Computed values

Crystal & Symmetry & Method & Remark & Formation energy per atom [eV per atom] \\
\hline
MgY3N & R-3c & r2SCAN & - & -0.9 \\
Sn3PbSSe2Te & I4/mmm & PBEsol & - & -0.4 \\
Sr2CN2ClBr & Cm & TM & doubtful: it includes the strain energy of another functional's geometry & -1.6 \\
Mg3Hf2TiPd6 & Cmmm & PBEsol & - & -0.7 \\
orthorhombic AgAuSn$_{2}$Sb$_{2}$ & Pca2$_{1}$, #29 & optPBE-vdW & doubtful: it includes the strain energy of another functional's geometry & 0.0 \\
Y2Sc2AlN5 & C2/m & WC & doubtful: it includes the strain energy of another functional's geometry & -2.0 \\
cubic Sr$_{2}$P & Fd-3m, #227 & optB88-vdW & doubtful: it includes the strain energy of another functional's geometry & -1.0 \\
trigonal La$_{3}$As$_{2}$S & P-3m1, #164 & HSE06 & doubtful: it includes the strain energy of another functional's geometry & -2.0 \\